monoclinic CoNiB2 (space group P2_1/m), -0.8% strain applied along the [001] axis | DFT (PBE) (remark: doubtful: the average over energy may be far from the value at the Fermi level itself, and can even change the other way) | density of states within about 0.2 eV of the Fermi level 0.463 states/eV per atom